Simulation summary

When the band of the symmetric Ge-H stretch of GeH3 bonded to Ge (one mode per cell) at the reacting site after the step GeH4(g) + Cl* → GeH3* + HCl(g) (at a surface Ge atom next to Si) on Si(001)-(2×1):Cl surface (2.4 nm² surface cell) is calculated with GGA-PBEsol (remark: the product may have lower forms), the harmonic wavenumber is 2092 cm-1. When the band of the O-H stretch of hydrogen-bonded OH bonded to Si (the 2nd highest in wavenumber of 3 such; one mode per cell) at the reacting site after the step O-H* + Si(nPr)(OMe)3 → O-Si(nPr)(OMe)2* + MeOH on hydroxylated (101) face of α-cristobalite SiO2 with 4.9 OH nm⁻² present as single silanols (1.6 nm² surface cell) is calculated with r2SCAN+rVV10 (remark: such values missed their lab check in r2SCAN+rVV10; the product may have lower forms), the harmonic wavenumber is 3547 cm-1 and the harmonic wavenumber with D in place of H is 2587 cm-1.